According to r2SCAN meta-GGA, AlN in Fm-3m (-0.75% uniaxial strain along [001]) has a directionally averaged hole effective mass (harmonic mean) of 0.620 m₀, a strain-induced change in total energy of 0.607 meV per atom and a uniaxial normal stress (compression negative) of -2.957 GPa.
At the r2SCAN meta-GGA level, tetragonal Pd3Mg in I4/mmm shows an E_form of -0.47 eV per atom.
At the rVV10 level, tetragonal HfZrTi2Mn2Ru2 in P-4m2 shows a DOS near E_F (about ±0.2 eV) of 0.806 states/eV per atom and a largest single-site spin moment (m_max) of 0.358 Bohr magnetons.
According to vdW-DF, monoclinic Ca4PtAg in C2/c (+2.4% (001) biaxial strain) has a DOS near E_F (about ±0.4 eV) of 0.645 states/eV per atom.
At the TASK level, monoclinic YAsO4 in P2_1/c shows a directionally averaged hole effective mass (harmonic mean) of 1.389 m₀.
At the DFT-LDA level, monoclinic C2H5N3S3 in Cc shows a CBM effective mass of 2.60 m₀.
According to DFT (PBEsol), tetragonal CdPb4Se5 in I4/mmm ((110) in-plane biaxial strain of +2%, no out-of-plane cell relaxation) (remark: doubtful: the gap is so narrow that the bands may be inverted) has a CBM effective mass of 0.21 m₀.
At the rVV10 level, monoclinic C2N4O4S3 in C2/c (-1% (001) biaxial strain) shows a CBM effective mass of 2.74 m₀.